{"formula": "orthorhombic Hf0.5Zr0.5O2 capacitor with W(001) electrodes and 6.0 excess oxygen atoms per nm²", "case": "W atom (bonded to 1 C at 1.92 Å, 2 O at 2.00 to 2.15 Å and 5 W at 2.71 to 3.40 Å; bonded to the added C; 0.3 Å outside the electrode's outer plane that the polarization points towards) at C on O's site (in the electrode's outer plane that the polarization points towards) in a stack", "xc": "r²SCAN ΔSCF", "remark": "atoms' shifts narrowly missed their lab check; one small model of the interface; the stack has a lower, rebuilt form; atoms move off their sites", "core-level W 4f binding-energy shift (relative to the same atom without the defect) [eV]": 0.01}
{"formula": "bixbyite indium sesquioxide", "case": "tungsten replacing indium complexed with carbon replacing oxygen, charge +1, on the In site with 6 O at 2.13 to 2.23 Å, atom: W with 1 C at 1.82 Å and 5 O at 1.94 to 2.39 Å, part of the defect", "xc": "PBEsol ΔSCF on r²SCAN geometries", "remark": "such values missed their lab check, which had only other elements", "core-level W 4f binding-energy shift (relative to W on In's site at charge +3) [eV]": -2.34}
{"formula": "HZO", "sg": "#7", "case": "yttrium replacing hafnium complexed with tungsten replacing hafnium, polar orthorhombic phase, Hf and Zr in alternate (001) planes, charge +1, atom: W with 7 O at 1.82 to 2.20 Å, part of the defect", "xc": "HSE06 ΔSCF on r²SCAN geometries", "remark": "such values missed their lab check, which had only other elements", "core-level W 4f binding-energy shift (relative to W on Hf's site at charge +2) [eV]": -0.16}